rhombohedral ordered HgS0.25Te0.75 (R3m)
functional: DFT (r2SCAN)
energy of formation: -0.18 eV per atom

orthorhombic HfSi3CGe3 (Pmm2)
functional: DFT (PBEsol)
energy of formation: 0.11 eV per atom

ZnCd2Al3Bi3Te3 (Cm)
functional: hybrid DFT (HSE06)
energy of formation: -0.31 eV per atom

orthorhombic HfMoC (Fmmm)
functional: DFT (r2SCAN)
energy of formation: -0.05 eV per atom

trigonal InGaPBi (P3m1)
functional: hybrid DFT (HSE06)
energy of formation: -0.16 eV per atom

monoclinic Pb6Se5Te (C2/m)
functional: PET-OMAD-S (machine-learned potential)
energy of formation: -0.50 eV per atom

Cs2CaICl3 (Immm)
functional: hybrid DFT (HSE06)
remark: doubtful: it includes the strain energy of another functional's geometry
energy of formation: -2.14 eV per atom

orthorhombic BaSrCa2I8 (Immm)
functional: revTPSS
remark: doubtful: it includes the strain energy of another functional's geometry
energy of formation: -1.83 eV per atom

trigonal In2AlN2Sb (P3m1)
functional: r2SCAN+SOC
energy of formation: -0.17 eV per atom

tetragonal Ba2P (I41/amd)
functional: GAM
energy of formation: -0.47 eV per atom

YIn4As5 (I-4m2)
functional: hybrid DFT (HSE06)
energy of formation: -0.51 eV per atom

LuScSe2 (P4/mmm)
functional: DFT (LDA)
energy of formation: -1.70 eV per atom

rhombohedral La2RuCu3 (R-3m)
functional: SCAN
energy of formation: -0.18 eV per atom

tetragonal Ti3NbMoAl (I4/mmm)
functional: PET-MAD-S 1.6 (machine-learned potential)
energy of formation: -0.16 eV per atom

rhombohedral CuNiGe4 (R-3m)
functional: AM05
energy of formation: -0.08 eV per atom

tetragonal SrTiPt2In (I-4m2)
functional: PET-MAD-S 1.6 (machine-learned potential)
energy of formation: -0.83 eV per atom